Computed values

compound & case & theory & remark & d$_{min}$(Ti–I) [Å] & length of the longest titanium–iodine bond [Å] & d(Ti–O_surf) [Å] & vertical distance above the highest heavy atom of the adsorbate-free surface [Å] \\
\hline
hydroxylated m-HfO$_2$($\bar{1}$11) slab with 2.3 singly coordinated and 2.3 bridge-bonded OH groups per nm² of surface & Ti atom (bonded to 4 I, and to O of the surface) of intact adsorbed TiI4, coverage 0.76 × 10¹⁴ cm⁻² & r2SCAN+rVV10 & a bond of the surface opens & 2.67 & 2.83 & 1.74 & 1.1 \\